When the reaction SiH3N(CH3)2* → N(CH3)2* + SiH3* on Ni/Si-terminated NiSi(111) precovered with 2.6 Si per nm² (1.16 nm² cell) is calculated with harmonic transition-state theory on optB88-vdW//rev-vdW-DF2 (remark: the same calculation in rev-vdW-DF2 missed its lab check on clean surfaces' barriers; may be too fast, as any rise to the separated fragments isn't counted), the log10 of the forward rate constant in s⁻¹ (200 °C) is 8.5, the log10 of the forward rate constant in s⁻¹ (300 °C) is 9.2, the log10 of the forward rate constant in s⁻¹ (400 °C) is 9.7 and the log10 of the reaction probability per collision from the gas (300 °C) is -1.2.
We ran r²SCAN+rVV10 on a 4-atom Al cluster on a single sheet of h-BN (adsorption only, no surface reaction) (remark: this method missed its lab check) and found that its energy of the heaped or upright form less the flat-lying form is -0.04 eV.
We ran harmonic transition-state theory on rev-vdW-DF2 on the reaction SiH4* + Br* → SiH3* + HBr* on Si-terminated ZrSi2(021) (axes c < a < b) (remark: this method missed its lab check on barriers; a lower path, on which other bonds change too, may exist) and found that its log10 of the forward rate constant in s⁻¹ (200 °C, per site at unit coverages) is -5.3, its log10 of the forward rate constant in s⁻¹ (300 °C, per site at unit coverages) is -2.1, its log10 of the forward rate constant in s⁻¹ (400 °C, per site at unit coverages) is 0.2 and its log10 of the backward rate constant in s⁻¹ (300 °C, per site at unit coverages) is 3.9.
We ran scalar-relativistic Hartree-Fock on an isolated pair of neutral Cl and Lu atoms (lowest electronic state found, classical scattering by the repulsive part of the potential, by centre-of-mass energy) (remark: not checked against measurements) and found that its momentum-transfer cross section (at 100 eV) is 4.27 Å², its momentum-transfer cross section (at 300 eV) is 2.55 Å², its momentum-transfer cross section (at 1000 eV) is 1.33 Å² and its momentum-transfer cross section (at 3000 eV) is 0.688 Å².
We ran r²SCAN+rVV10 on the band of the antisymmetric deformation of SiH3 bonded to O (2 modes per cell) at the reacting site after the step O-H* + SiH3(NiPr2) → O-SiH3* + HNiPr2 on amorphous SiO2 surface carrying 4.1 × 10¹⁴ OH/cm² (lateral cell size 1.5 nm²) (remark: such values missed their lab check in r2SCAN+rVV10; one small patch, and a learned potential made the glass; the product may have lower forms) and found that its harmonic wavenumber (intensity-weighted mean) is 956 cm-1 and its harmonic wavenumber with D in place of H is 692 cm-1.
When the gas-phase ion-pair formation e⁻ + GeMe3Cl → GeMe3⁺ + Cl⁻ + e⁻ is calculated with ωB97M-V//ωB97X-D3(BJ) (remark: not checked against measurements), the thermochemical threshold energy at 0 K is 7.15 eV.
When the reaction Ti-O + H2O → Ti-OH + H-O of one molecule with one Ti-O bond in amorphous SrTiO3 (at one 1.8 Å bond picked for a low transition state, with the attacked Ti bonded to 5 O, and the leaving O to 1 Ti and 3 Sr at angles of 100°, 100° and 106° to the bond) is calculated with r²SCAN+rVV10 (remark: a learned potential made the glass; other bonds change too), the zero-point correction to the energy of the molecule beside the bond before it reacts (relative to the free gas and the empty glass) is 0.10 eV.
When the reaction SiMe3(NMe2) → SiMe3* + NMe2* (SiMe3(NMe2) = (dimethylamino)trimethylsilane) on bare a-HfO2 (lateral cell area: 1.19 nm²) is calculated with HSE06-D3(BJ)//r²SCAN+rVV10 (remark: r2SCAN+rVV10 missed its lab check on barriers; a lower path may exist; one patch of a glass that a learned potential made), the activation barrier (from the adsorbed state) is 0.80 eV and the transition-state energy (relative to the separated reactants) is -1.14 eV.
We ran binary-encounter-Bethe (BEB) theory on Hartree-Fock orbitals with an ωB97M-V threshold on gaseous Pt(OAc) (name: (acetato)platinum) (remark: not checked against measurements; its ionization threshold is unsure; Hartree-Fock's electronic state may differ from DFT's) and found that its peak total electron-impact ionization cross section is 13.4 Å² and its electron energy at the peak of the ionization cross section is 84 eV.
When the O-transfer step from adsorbed HCOO to the Rh(111) surface, HCOO* → HCO* + O* is calculated with harmonic transition-state theory on rev-vdW-DF2 (remark: this method missed its lab check on barriers), the log10 of the forward rate constant in s⁻¹ (200 °C) is 0.7, the log10 of the forward rate constant in s⁻¹ (300 °C) is 2.8, the log10 of the forward rate constant in s⁻¹ (400 °C) is 4.2 and the log10 of the backward rate constant in s⁻¹ (300 °C, per site at unit coverages) is 5.1.
We ran rev-vdW-DF2 on a bilayer of H-MoSTe (Te-Mo-S from the bottom) on MoSe2 in AbA AcA stacking (bottom-up stacking notation, uppercase anions, strained into a commensurate 1×1 cell) (remark: not checked against measurements; sensitive to the choice of valence shells) and found that its energy relative to AbA BaB stacking is 81.86 meV per unit cell and its interlayer spacing between the facing atomic planes is 3.921 Å.
We ran r²SCAN on a Zn atom (neighbours O at 1.89, 1.93, 1.94 and 2.19 Å; nearest metal Ga at 2.77 Å; 2.83 Å from the defect) at an O vacancy (charge +2; the missing O was bonded to 1 In, 2 Ga and 1 Zn; nearest metals Ga at 2.1 Å, Ga at 2.2 Å, In at 2.5 Å, Zn at 2.8 Å and Ga at 3.7 Å) in amorphous InGaZnO4 of low density (5.53 g/cm³) (remark: such values missed their lab check; a learned potential made the glass) and found that its quadrupole coupling C_Q of ⁶⁷Zn is 32.6 MHz and its field-gradient asymmetry η is 0.48.
When the reaction Cl(g) → Cl(surface) on Pt(111) surface carrying 5.0 adsorbed chlorine atoms per nm², with no termination before adsorption (lateral cell area of 0.80 nm²) is calculated with r²SCAN+rVV10 (remark: this method missed its lab check; r2SCAN+rVV10's magnetism here may be an artefact), the mean reaction energy (from zero up to this coverage) is -2.90 eV.
When the reaction PH3(g) → PH2* + H* (dissociative adsorption) at neighbouring atoms of two dimers in one row (bare Si and bare Si) on clean Si(001)-(2×1) surface (2.36 nm² slab cell) is calculated with transition-state theory on HSE06-D3(BJ)//r²SCAN+rVV10 (remark: r2SCAN+rVV10 missed its lab check on barriers; the path was followed in a higher electronic state), the log10 of the rate constant of crossing the barrier in s⁻¹ (from the adsorbed state, 400 °C) is 9.2, the log10 of the rate constant of crossing the barrier in s⁻¹ (from the adsorbed state, 600 °C) is 10.0, the log10 of the rate constant of crossing the barrier in s⁻¹ (from the adsorbed state, 800 °C) is 10.5 and the log10 of the rate constant of crossing the barrier in s⁻¹ (from the adsorbed state, 1000 °C) is 10.8.
We ran r²SCAN on the molybdenum carbide MoC [No. 187] and found that its energy of formation is -0.20 eV per atom. When it is measured, the formation enthalpy is -8.4 kJ/mol (simple hexagonal, 298 K).
We ran B2GP-PLYP-D3(BJ)//ωB97X-D3(BJ) on the gas-phase dissociative ionization e⁻ + GeMe3(OMe) → GeMe3⁺ + OCH3 + 2 e⁻ (remark: not checked against measurements) and found that its thermochemical threshold energy at 0 K is 10.31 eV.